## substitutional Cu on an In site near the amorphous HfO2/amorphous In2O3 interface, at a depth of 3.2 Å in amorphous In2O3 from interface 1
TASK results
remark: one site in one model; the glass itself may hold the carrier; includes a wider rearrangement of the stack; involves a charge at which the stack's own anions bond to each other
transition level above valence band of amorphous In2O3 (+3/+2): 0.03 eV
transition level above valence band of amorphous In2O3 (+2/+1): 1.44 eV
transition level above valence band of amorphous In2O3 (+2/0): 0.46 eV
transition level above valence band of amorphous In2O3 (+1/-1): 0.43 eV